First-principles data

compound  space group  case  theory  remark  result
Mg2Pd2Ga3  C2/m, #12  (001) face, 6.2 Å thick film  WC  doubtful: it includes the strain energy of another functional's geometry  surface energy 1.47 J/m2
YMn2GeSi  -  (100)-oriented film, thickness ~8 Å, Fe replacing the outermost Mn atoms  AM05  -  mean density of states in a window of roughly ±0.2 eV centred on EF 0.740 states/eV per atom; near-EF spin polarization -20.86 %; largest local magnetic moment (spin contribution) 1.934 μ_B
La4Ge2As  I-42d, #122  Sb substitutional on As (Sb_As), 1 in every 4 substituted  HSE06  -  energy of substitution 0.52 eV
In2Al2NAs3  Amm2, #38  -  r2SCAN  -  mean density of states in a window of roughly ±0.4 eV centred on EF 0.156 states/eV per atom
SrPt2GaGe  P4/nmm, #129  neutral Ga self-interstitial (Ga_i), calculated in a cell of 30 atoms  HISS  -  mean density of states in a window of roughly ±0.4 eV centred on EF 0.356 states/eV per atom
MoP2  Cmc21  Ta substituting for Mo, 1 in 12  r2SCAN+SOC  doubtful: it includes the strain energy of another functional's geometry  energy of substitution -0.17 eV
Zr2NiGe2  C2/m  -  HISS  -  mean density of states in a window of roughly ±0.4 eV centred on EF 0.342 states/eV per atom
MnFe2Co9  P4/mmm, #123  -  r2SCAN+rVV10  doubtful: it includes the strain energy of another functional's geometry  formation energy from the elements -0.01 eV atom⁻¹
ordered WSe1.5Te0.5  Pm, #6  -  rev-vdW-DF2  -  volume 22.7 Å^3/atom
Ta4MoCr  P4/mmm, #123  (110) face, 11.2 Å thick film  HSE03  -  computed band-gap energy 0.00 eV
HfAlC2  P4/mmm, #123  (110) face, 9.0 Å thick film  optB88-vdW  doubtful: it includes the strain energy of another functional's geometry  surface energy 1.56 J/m2
ThCr2Si2-type HoFe2Si2  I4/mmm, #139  -  r2SCAN  doubtful: it relaxed to a cell whose proportions differ from the given one's by over 8%  formation energy from the elements -0.62 eV atom⁻¹
cubic BP  -  (110) face, 4.8 Å thick film  PET-MAD-S 1.6 (machine-learned potential)  -  surface energy 2.10 J/m2
Ga4PAs2Sb  Amm2, #38  neutral P-site vacancy (V_P), 32-atom supercell, elemental reference states  PBEsol  -  energy of formation 3.28 eV
Rh3NiGa2  P-3m1  (11-20) surface, 8.4 Å film  r2SCAN  -  surface energy 1.88 J/m2
ordered WS1.5Te0.5  C2/m, #12  2D slab, 4-layer slab  r2SCAN+SOC  -  ionization energy 4.33 eV